fluorinated anatase TiO2(001), with 4.7 terminal F per nm², etch step HBr(g) → Br (on 1 Ti) + H (on 1 O), with the surface's Ti-F formed (HBr splitting its H-Br bond, starting over Ti and O), 1.28 nm² cell; r2SCAN+rVV10 (remark: the saddle covers only a later part of the step); difference in zero-point energy between the transition state and the adsorbed state (TS minus adsorbed): -0.04 eV; ΔZPE‡ (separated reactants → TS): -0.01 eV
slab of Ge(111) whose top-layer atoms are each capped with one F, etch step (*Ge)2GeF2 + H2O(g) → (*Ge)GeF2(OH) + *GeH (H2O breaking the Ge-Ge back bond; once the site has reacted with 1 F2), 1.25 nm² surface cell; r2SCAN+rVV10 (remark: an adsorbed atom starts beneath the surface); zero-point energy term ΔZPE in the reaction barrier from the adsorbed state: -0.17 eV; zero-point correction to the barrier measured from the separated reactants: -0.06 eV; zero-point contribution to the adsorption energy of the reactant: 0.11 eV; zero-point energy correction to the reaction energy relative to the separated reactants: 0.01 eV
Si(111), with one Cl on each top Si atom, etch step (*Si)3SiCl + H2O(g) → (*Si)2SiCl(OH) + *SiH (H2O breaking the Si-Si back bond), 1.15 nm² cell; r2SCAN+rVV10; zero-point energy term ΔZPE in the reaction barrier from the adsorbed state: -0.08 eV; zero-point correction to the barrier measured from the separated reactants: -0.06 eV; zero-point contribution to the adsorption energy of the reactant: 0.02 eV; zero-point energy correction to the reaction energy relative to the separated reactants: 0.02 eV
amorphous SiO2 with 4.1 × 10¹⁴ F atoms/cm², etch step (*O)2SiF2 + NF3(g) → (*O)SiF3 + *ONF2 (NF3 breaking the Si-O back bond), Si site, starting coordination 2 F (1.56, 1.58 Å) + 2 O (1.60, 1.61 Å), rupture of the 1.61 Å bond, lateral cell area 1.45 nm²; r2SCAN+rVV10 (remark: one patch of a glass that a learned potential made; one site of one small amorphous model; the surface is metastable, as it has a lower form); zero-point energy term ΔZPE in the reaction barrier from the adsorbed state: -0.06 eV; zero-point correction to the barrier measured from the separated reactants: -0.04 eV; zero-point contribution to the adsorption energy of the reactant: 0.02 eV; zero-point energy correction to the reaction energy relative to the separated reactants: 0.03 eV